{"formula": "In3GaSe2S2", "sg": "P3m1", "case": "neutral point defect V_S (next to 3 In), 32-site supercell", "xc": "HSE06@PBE", "calculated largest gap near EF [eV]": 0.925, "calculated HOMO-LUMO gap [eV]": 0.925}
{"formula": "ordered Sn0.5Ge0.5Se", "sg": "Pmc21", "case": "2D form, 3 monolayers", "xc": "rev-vdW-DF2", "mean distance to the closest neighbouring atom [angstrom]": 2.637, "thickness t measured between outermost atomic centres [angstrom]": 14.09, "average spacing between neighboring layers [angstrom]": 5.627}
{"formula": "HfNi3", "sg": "P63/mmc", "xc": "DFT-PBE", "calculated VBM–CBM gap [eV]": 0.00}
{"formula": "CdSbS2Br", "sg": "C2/m", "case": "Bi substituting for Cd (next to 4 Br and 2 S), 1 in 6", "xc": "DFT-PBEsol", "ΔE_sub [eV]": 1.36}